Simulation summary

wurtzite GaN (P63mc), Fe-P pair (Fe(Ga)–P(N)), charge 0, spin 5/2, about C3v symmetry, nucleus: Ga with 3 N at 1.93 to 1.94 Å and 1 P at 2.22 Å, 3.69 Å from the atom with the most spin, mean of 3 alike by r2SCAN on HSE06 geometries (remark: the isotropic part lacks core polarization; in a test radical the isotropic part was over 25% off the all-electron value) -> isotropic ⁶⁹Ga hyperfine coupling a 5.04 MHz, axial ⁶⁹Ga hyperfine coupling b (A∥ = a + 2b) 1.52 MHz
the transition state of the gas-phase insertion SiH(CH3)3 + SiF2 → CH3SiH(CH3)SiF2CH3, singlet path by ωB97X-D3(BJ) -> magnitude of the imaginary frequency 413 cm-1, total Hirshfeld charge on the first reactant's atoms 0.11 e